Computed values

homogeneous gas-phase silylation step TaCl5 + SiHCl3 → Ta(SiCl3)Cl4 + HCl by PBE0-D3(BJ)//ωB97X-D3(BJ) (remark: not checked against measurements) => H(products) − H(reactants) at 298 K 112.3 kJ mol⁻¹
gas-phase reaction AlH2(CH3O) → AlH(CH3O) + H by r²SCAN+rVV10//PBE0-D3(BJ) (remark: not checked against measurements) => 298 K enthalpy of reaction 335.3 kJ mol⁻¹
gas-phase reaction Cu(acac)2 → Cu(CH3C(O)CHCO)(acac) + CH3, acac: acetylacetonate by ωB97M-V//PBE0-D3(BJ) (remark: not checked against measurements) => 298 K enthalpy of reaction 323.3 kJ mol⁻¹
gas-phase reaction CH3OH → HCHO + H2 by rev-vdW-DF2//PBE0-D3(BJ) (remark: not checked against measurements) => 298 K enthalpy of reaction 80.7 kJ mol⁻¹
the gas-phase reaction SeH2 → Se + H2 by CCSD(T)//PBE0-D3(BJ) (remark: not checked against measurements) => molar enthalpy of reaction, Δ_rH_m, at 298 K 203.8 kJ mol⁻¹
the gas-phase silylation CoCl2 + SiH4 → Co(SiH3)Cl + HCl by PW6B95-D3(BJ)//ωB97X-D3(BJ) (remark: not checked against measurements) => H(products) − H(reactants) at 298 K 140.2 kJ mol⁻¹
the gas-phase oxidative addition Rh(EtCp)(CO) + NH3 → RhH(EtCp)(NH2)(CO) by ωB97M-V//ωB97X-D3(BJ) (remark: this method missed its lab check on transition metals' reaction enthalpies) => H(products) − H(reactants) at 298 K -48.5 kJ mol⁻¹, ΔG of reaction at 100 °C and 1 bar 11.1 kJ mol⁻¹, ΔG of reaction at 200 °C and 1 bar 27.2 kJ mol⁻¹, ΔG of reaction at 300 °C and 1 bar 43.2 kJ mol⁻¹, ΔG of reaction at 400 °C and 1 bar 59.0 kJ mol⁻¹
vapor-phase SiCl2 insertion into a bond of TiBr4 producing Ti(SiBrCl2)Br3 by PW6B95-D3(BJ)//ωB97X-D3(BJ) (remark: the same calculation in ωB97M-V missed its lab check on transition metals' reaction enthalpies) => H(products) − H(reactants) at 298 K -75.6 kJ mol⁻¹
the gas-phase reaction Ti(NiPr2)4 → Ti(NHiPr)(NiPr2)3 + propene by ωB97M-V//PBE0-D3(BJ) (remark: not checked against measurements) => molar enthalpy of reaction, Δ_rH_m, at 298 K 12.3 kJ mol⁻¹, ΔG (298 K, 1 bar) -55 kJ mol⁻¹, ΔG (500 K, 1 bar) -100 kJ mol⁻¹, ΔG (700 K, 1 bar) -144 kJ mol⁻¹
gas-phase reaction Si(tBu)F3 → SiHF3 + Me2C=CH2 by CCSD(T)//PBE0-D3(BJ) (remark: not checked against measurements) => molar enthalpy of reaction, Δ_rH_m, at 298 K 113.2 kJ mol⁻¹
gas-phase reaction MoOF4 + SiH(NH2)3 → MoH(OSi(NH2)3)F4, second reactant: a molecular model of a hydride on nitride; surface modeled: silicon nitride by ωB97M-V//ωB97X-D3(BJ) (ωB97X-V for some structures) (remark: not checked against measurements; the new group bends back onto the metal, which a surface may not allow) => H(products) − H(reactants) at 298 K -42.9 kJ mol⁻¹, ΔG of reaction at 100 °C and 1 bar 28.5 kJ mol⁻¹, ΔG of reaction at 200 °C and 1 bar 47.9 kJ mol⁻¹, ΔG of reaction at 300 °C and 1 bar 67.1 kJ mol⁻¹, ΔG of reaction at 400 °C and 1 bar 86.3 kJ mol⁻¹
gas-phase reaction SnMe4 + NH3 → SnMe3(NH2) + CH4 by ωB97M(2)//PBE0-D3(BJ) (remark: not checked against measurements) => molar enthalpy of reaction, Δ_rH_m, at 298 K -22.1 kJ mol⁻¹
ligand redistribution AlH(CH3)2(g) + Zn(C2H5)2(g) → AlH(C2H5)(CH3)(g) + Zn(C2H5)(CH3)(g) by PBE0-D3(BJ)//ωB97X-D3(BJ) (remark: not checked against measurements) => H(products) − H(reactants) at 298 K -2.6 kJ mol⁻¹
gas-phase reaction CF3CHCHC(CF3)O → CF3CHCHCO + CF3 by optB88-vdW//PBE0-D3(BJ) (remark: not checked against measurements) => 298 K enthalpy of reaction 294.7 kJ mol⁻¹
homogeneous gas reaction MoF6 + CH3 → MoF5 + CH3F (abstraction route) by r²SCAN-D4//ωB97X-D3(BJ) (remark: the same calculation in ωB97M-V missed its lab check on transition metals' reaction enthalpies) => H(products) − H(reactants) at 298 K -31.4 kJ mol⁻¹
gas-phase reaction CH3NHCH2CH2N(CH3)CH3 → CH3NHCH2CH2NCH3 + CH3 by rev-vdW-DF2//PBE0-D3(BJ) (remark: not checked against measurements) => 298 K enthalpy of reaction 308.2 kJ mol⁻¹
gas-phase reaction SbH2(NH2) → SbH + NH3 by ωB97M(2)//PBE0-D3(BJ) (remark: not checked against measurements) => molar enthalpy of reaction, Δ_rH_m, at 298 K 70.1 kJ mol⁻¹
the gas-phase silylation RuOF4 + Si2H6 → RuO(SiH3)F3 + SiH3F by r²SCAN-D4//ωB97X-D3(BJ) (remark: not checked against measurements; a species has a lower, rearranged form) => H(products) − H(reactants) at 298 K -196.6 kJ mol⁻¹
gas-phase reaction BHI2 → BI2 + H by r²SCAN-D4//PBE0-D3(BJ) (remark: not checked against measurements) => 298 K enthalpy of reaction 399.8 kJ mol⁻¹
gas-phase reaction Hf(MeCp)2(CH3)2 + cyclo[OSiH2OSiH2] → Hf(OSiH2OSiH2CH3)(MeCp)2(CH3), second reactant: a molecular model of a siloxane ring of two Si; surface modeled: silica by PBE0-D3(BJ)//ωB97X-D3(BJ) (remark: not checked against measurements) => H(products) − H(reactants) at 298 K -226.4 kJ mol⁻¹
gas-phase ligand exchange MoO2Br2 + Al(N(CH3)2)3 → MoO2(N(CH3)2)Br + Al(N(CH3)2)2Br by r²SCAN-D4//ωB97X-D3(BJ) (remark: not checked against measurements) => H(products) − H(reactants) at 298 K -68.1 kJ mol⁻¹
homogeneous gas reaction SiH2Cl2 + CF3 → SiHCl2 + CHF3 (abstraction route) by ωB97M-V//ωB97X-D3(BJ) => H(products) − H(reactants) at 298 K -59.2 kJ mol⁻¹, ΔG of reaction at 100 °C and 1 bar -61.0 kJ mol⁻¹, ΔG of reaction at 200 °C and 1 bar -61.3 kJ mol⁻¹, ΔG of reaction at 300 °C and 1 bar -61.6 kJ mol⁻¹, ΔG of reaction at 400 °C and 1 bar -61.7 kJ mol⁻¹
gas-phase reaction Ru(chd)(CO)2 + Si(CH3)(OSiH3)3 → Ru(Si(OSiH3)3)(CH3)(chd)(CO)2, second reactant: a molecular model of a methyl; surface modeled: a low-k organosilicate; chd: 1,3-cyclohexadiene by PW6B95-D3(BJ)//ωB97X-D3(BJ) (remark: not checked against measurements) => H(products) − H(reactants) at 298 K 0.2 kJ mol⁻¹
gas-phase oxidative addition NbCp(CO)3 + HCl → NbHCpCl(CO)3 by ωB97M-V//ωB97X-D3(BJ) (remark: this method missed its lab check on transition metals' reaction enthalpies) => H(products) − H(reactants) at 298 K -177.7 kJ mol⁻¹, ΔG of reaction at 100 °C and 1 bar -122.4 kJ mol⁻¹, ΔG of reaction at 200 °C and 1 bar -107.5 kJ mol⁻¹, ΔG of reaction at 300 °C and 1 bar -92.6 kJ mol⁻¹, ΔG of reaction at 400 °C and 1 bar -77.8 kJ mol⁻¹